{"compound": "gaseous GaF3(C2H4)", "system": "name: (ethylene)trifluorogallium", "method": "binary-encounter-Bethe (BEB) theory on Hartree-Fock orbitals with an ωB97M-V threshold", "remark": "not checked against measurements", "total electron-impact ionization cross section at 15 eV [Å²]": 0.199, "total electron-impact ionization cross section at 20 eV [Å²]": 1.39, "total electron-impact ionization cross section at 30 eV [Å²]": 4.42, "total electron-impact ionization cross section at 50 eV [Å²]": 7.71, "total electron-impact ionization cross section at 70 eV [Å²]": 9.02, "total electron-impact ionization cross section at 100 eV [Å²]": 9.55}
{"compound": "clean Si(001)-2×1, strained by +3.0% in its plane", "system": "reaction Si2H6(g) → Si2H5* + H* (dissociative adsorption) at the two atoms of one dimer (bare Si and bare Si), 2.51 nm² cell", "method": "transition-state theory on r²SCAN+rVV10", "remark": "this method missed its lab check on barriers", "log10 of the rate constant of crossing the barrier in s⁻¹ (from the adsorbed state, 800 °C)": 11.4, "log10 of the rate constant of crossing the barrier in s⁻¹ (from the adsorbed state, 1000 °C)": 11.5}
{"compound": "4H-SiC:Sb (P63mc, [Sb] = 1.0×10²¹ cm⁻³, 2.08% of Si sites)", "system": "uncharged dopants in a regular array, each on a hexagonal site next to 4 carbon atoms, r2SCAN lattice as before doping, 3m symmetry at the dopant, SOC ignored", "method": "TASK on r²SCAN geometries", "remark": "not checked against measurements; another form is close in energy, and other methods may prefer it", "dopant scattering potential for electrons (rms matrix element times cell volume, between states 1.18 Å⁻¹ apart and 0.00 eV from the band edge) [eV Å³]": 17}
{"compound": "dissociation of adsorbed CH3CH(CH2)CH3 into adsorbed CH3C(CH2)CH3 and H on the Al/Ni-terminated NiAl(110) surface", "method": "harmonic transition-state theory on rev-vdW-DF2", "remark": "this method missed its lab check on barriers", "log10 of the forward rate constant in s⁻¹ (200 °C)": 7.2, "log10 of the forward rate constant in s⁻¹ (300 °C)": 8.3, "log10 of the forward rate constant in s⁻¹ (400 °C)": 9.0, "log10 of the backward rate constant in s⁻¹ (300 °C, per site at unit coverages)": 5.5}